First-principles data

Compound, Space group, Method, Result
Zr₃Fe₂Pd, No. 123, r²SCAN, NN Zr–Fe separation 2.74 Å; NN Zr–Pd separation 2.90 Å
RaMnAm₂S₅, No. 140, r²SCAN, NN Mn–S separation 2.31 Å; NN Am–S separation 2.78 Å; NN Ra–S separation 3.41 Å
Y₆ZnIn, No. 139, r²SCAN, NN Y–In separation 3.20 Å; NN Y–Zn separation 3.20 Å; smallest yttrium–yttrium separation d_min 3.52 Å
KPuSe4, P4/nbm, r²SCAN+rVV10, smallest selenium–selenium separation d_min 2.40 Å; NN Pu–Se separation 3.02 Å; NN K–Se separation 3.40 Å
Rb₂LiAl₃H₁₂, No. 166, r²SCAN, NN Al–H separation 1.68 Å; NN Li–H separation 1.98 Å; NN Rb–H separation 2.84 Å
MgV₃I₈, No. 12, r²SCAN+U+rVV10, NN V–I separation 2.87 Å; NN Mg–I separation 2.90 Å
Mn4OF8, Cc, r²SCAN+U, NN Mn–O separation 1.84 Å; NN Mn–F separation 1.86 Å
BaPdZn₂, No. 160, r²SCAN, NN Pd–Zn separation 2.58 Å; smallest zinc–zinc separation d_min 2.63 Å; NN Ba–Pd separation 3.20 Å
Cs3ErSc2Te6, C2/m, r²SCAN+rVV10, NN Sc–Te separation 2.97 Å; NN Er–Te separation 3.05 Å; NN Cs–Te separation 3.71 Å
Bi₂Sb₃, No. 8, r²SCAN+rVV10, smallest antimony–antimony separation d_min 2.91 Å; NN Bi–Sb separation 2.99 Å
Sr₅In₅Sn, No. 187, r²SCAN, smallest indium–indium separation d_min 2.93 Å; NN Sr–In separation 3.25 Å; NN Sr–Sn separation 3.51 Å
MnH2Se2O8, P21/c, r²SCAN+U, NN H–O separation 0.99 Å; NN Se–O separation 1.61 Å; NN Mn–O separation 2.14 Å
Y₃Zn₂Al, No. 164, r²SCAN, NN Y–Zn separation 3.07 Å; NN Y–Al separation 3.10 Å
KLiPbF₆, No. 163, r²SCAN, NN Li–F separation 2.04 Å; NN Pb–F separation 2.08 Å; NN K–F separation 2.66 Å
Pb₃CdSe₄, No. 166, r²SCAN+rVV10, NN Cd–Se separation 2.88 Å; NN Pb–Se separation 3.05 Å
VCr₂Ga₂, No. 12, r²SCAN, NN Cr–Ga separation 2.65 Å; NN V–Cr separation 2.66 Å
TlYSn₂Br₈, No. 10, r²SCAN+rVV10, NN Y–Br separation 2.80 Å; NN Sn–Br separation 2.88 Å; NN Tl–Br separation 3.19 Å
Ta₃Cr, No. 71, r²SCAN, NN Ta–Cr separation 2.63 Å
Sc₂HfFe, No. 62, r²SCAN, NN Hf–Fe separation 2.44 Å; NN Sc–Fe separation 2.64 Å
La5Ru2Ag2, Cmce, r²SCAN, NN La–Ru separation 2.81 Å; NN La–Ag separation 3.21 Å
LaNi₂Sn₂, No. 129, r²SCAN, NN Ni–Sn separation 2.54 Å; NN La–Ni separation 3.31 Å
HgFeBr₄, No. 112, r²SCAN+U+rVV10, NN Fe–Br separation 2.46 Å; NN Hg–Br separation 2.64 Å
V₃W₃Al, No. 2, r²SCAN, smallest vanadium–vanadium separation d_min 2.58 Å; NN V–W separation 2.60 Å; NN V–Al separation 2.65 Å
α-Mg2P2O7, P21/c, r²SCAN, NN P–O separation 1.50 Å; NN Mg–O separation 1.96 Å